Simulation summary

We ran PBEsol on the InGaPSb (11-20) surface (R3m, rhombohedral) (4.3 Å film) and found that its electron affinity (EA) is 3.55 eV. When the alpha-SnS (010) surface (Pnma, orthorhombic) (8.1 Å film) is calculated with HSE06, the electron affinity (EA) is 3.84 eV. Experiment gives SnS (Pnma) an electron affinity of 3.65 eV (single crystal, 300 K, XPS and IPES). We ran revPBE on a (11-20)-cut slab of ordered Mg<sub>0.2</sub>Zn<sub>0.8</sub>S (about 8 Å thick (on the ordered crystal's own axes), with O for the outermost S) and found that its electron affinity (EA) is 3.62 eV. We ran HSE06@PBE on a two-dimensional (2D) nanosheet of AlOCl (Pmmn, orthorhombic) (2 layers) and found that its electron affinity (EA) is 1.57 eV. We ran HSEsol on the O3-type NaCrS<sub>2</sub> (11-20) surface (8.8 Å film) and found that its electron affinity (EA) is 3.88 eV. When the wurtzite GaSb (10-10) surface (15.2 Å film) is calculated with r2SCAN, the electron affinity (EA) is 3.99 eV. In the lab, GaSb (zinc blende, F-43m) shows an electron affinity of 4.06 eV. When the AlAs (110) surface (6.1 Å film) is calculated with PBE+D3(BJ), the electron affinity (EA) is 5.04 eV. In experiments on AlAs (zincblende, F-43m), the electron affinity is 3.5 eV (298 K). When a sheet of rucklidgeite (PbBi2Te4) (R-3m) (2 layers) is calculated with LAK, the electron affinity (EA) is 4.05 eV.